Compound & Space group & Case & Functional & Result \\
\hline
Ba$_2$PtPdPb$_4$ & #38 & - & r2SCAN & density of states within about 0.2 eV of the Fermi level 0.357 states/eV per atom \\
Rh$_7$Al & #225 & -1.5% biaxial strain in the (001) plane & LDA & density of states within about 0.2 eV of the Fermi level 0.983 states/eV per atom \\
Mg$_4$RhPd$_2$Ag & #166 & +2% biaxial strain in the (0001) plane & r2SCAN & density of states within about 0.2 eV of the Fermi level 0.409 states/eV per atom; energy relative to the unstrained cell 7.977 meV/atom; mean in-plane stress, positive in tension 3.954 GPa \\
GeSc$_2$HfO$_6$ & #187 & on the lattice of CdSc2HfO6 & vdW-DF-cx & density of states within about 0.2 eV of the Fermi level 0.102 states/eV per atom \\
TiPd & #129 & - & HSE06 & density of states within about 0.2 eV of the Fermi level 0.531 states/eV per atom; mean Fermi velocity 4.530 10⁵ m/s \\
Ta$_7$Ni & #139 & - & r2SCAN & density of states within about 0.2 eV of the Fermi level 0.701 states/eV per atom \\
Co$_2$C & #58 & -0.8% uniaxial strain along [001] & MVS & density of states within about 0.2 eV of the Fermi level 0.947 states/eV per atom \\
PdSi & #194 & at 3 GPa & r2SCAN & density of states within about 0.2 eV of the Fermi level 0.451 states/eV per atom; mean Fermi velocity 7.242 10⁵ m/s; shear modulus (Hill average) 34.32 GPa; Young's modulus (Hill average) 96.64 GPa; enthalpy relative to the Pnma structure 173.6 meV/atom; Poisson's ratio (Hill average) 0.408 \\
TiSnPtSe$_6$ & #156 & +1% uniaxial strain along [1-100] & r²SCAN+D3(BJ) & density of states within about 0.2 eV of the Fermi level 0.146 states/eV per atom; energy relative to the unstrained cell 0.810 meV/atom; uniaxial stress, positive in tension 1.132 GPa \\
WMn$_2$B$_4$ & #71 & +4.5% biaxial strain in the (010) plane & LDA & density of states within about 0.2 eV of the Fermi level 0.435 states/eV per atom; spin polarisation near the Fermi level -16.80 %; largest spin moment on one atom 1.690 μB \\
CaLaAg$_2$Pb$_2$ & #164 & - & r2SCAN & density of states within about 0.2 eV of the Fermi level 0.405 states/eV per atom \\
CuAuBiSn2 & P3m1 & - & PBEsol & density of states within about 0.2 eV of the Fermi level 0.445 states/eV per atom \\
Ni$_3$Au$_2$AgSn$_2$ & #38 & - & PBEsol & density of states within about 0.2 eV of the Fermi level 0.591 states/eV per atom \\
Pt$_4$S & #114 & at 5 GPa & rMS-RPBEl & density of states within about 0.2 eV of the Fermi level 0.477 states/eV per atom \\
NbAu$_3$ & #59 & - & PBEsol & density of states within about 0.2 eV of the Fermi level 0.373 states/eV per atom; shear modulus (Hill average) 66.91 GPa; Young's modulus (Hill average) 180.2 GPa; Poisson's ratio (Hill average) 0.347; longitudinal speed of sound in a polycrystal 4.130 km/s; transverse speed of sound in a polycrystal 1.999 km/s \\
B11 TiAg & P4/nmm & - & rev-vdW-DF2 & density of states within about 0.2 eV of the Fermi level 0.538 states/eV per atom \\
Ca$_2$MgRu$_2$ & #71 & - & LDA & density of states within about 0.2 eV of the Fermi level 0.356 states/eV per atom \\
Pt$_5$ZnP & #123 & at 5 GPa & OFR2 & density of states within about 0.2 eV of the Fermi level 0.430 states/eV per atom \\
Pb$_2$MgZnSe$_4$ & #47 & on the lattice of Pb2CdZnSe4 & PBEsol & density of states within about 0.2 eV of the Fermi level 0.163 states/eV per atom \\
A15 V$_3$Pd & #223 & - & r2SCAN & density of states within about 0.2 eV of the Fermi level 1.502 states/eV per atom \\
MgY$_2$Ag & #38 & - & WC & density of states within about 0.2 eV of the Fermi level 1.334 states/eV per atom; mean Fermi velocity 2.262 10⁵ m/s \\
Cd$_8$Cu & #12 & - & r2SCAN & density of states within about 0.2 eV of the Fermi level 0.258 states/eV per atom \\
L12 TaCo$_3$ & #221 & +1.5% shear strain between [001] and [110] & PBEsol & density of states within about 0.2 eV of the Fermi level 0.993 states/eV per atom; mean Fermi velocity 2.521 10⁵ m/s; energy relative to the unstrained cell 1.547 meV/atom; shear stress 2.846 GPa \\
Ti$_3$S$_4$Te$_2$ & #156 & - & r²SCAN+D3(BJ) & density of states within about 0.2 eV of the Fermi level 0.351 states/eV per atom \\
ScCu$_2$GeP & #107 & - & PBEsol+U+SOC & density of states within about 0.2 eV of the Fermi level 0.470 states/eV per atom \\
ZrS & #189 & - & HSE06 & density of states within about 0.2 eV of the Fermi level 0.186 states/eV per atom \\
YPd2Sn2 & I4/mmm & - & r2SCAN & density of states within about 0.2 eV of the Fermi level 0.485 states/eV per atom \\
ScZr$_8$ & #191 & - & v2-sregTM & density of states within about 0.2 eV of the Fermi level 0.668 states/eV per atom \\
CoSbTe & #31 & on the lattice of IrSbTe & PBEsol & density of states within about 0.2 eV of the Fermi level 0.350 states/eV per atom \\
TaCo$_2$Al$_5$ & #139 & at 1.5 GPa & LDA & density of states within about 0.2 eV of the Fermi level 0.213 states/eV per atom \\
VPdAu & #47 & +1% uniaxial strain along [001] & SCAN & density of states within about 0.2 eV of the Fermi level 0.689 states/eV per atom \\
InGa2BAs4 & R3m & - & AM05 & density of states within about 0.2 eV of the Fermi level 0.033 states/eV per atom \\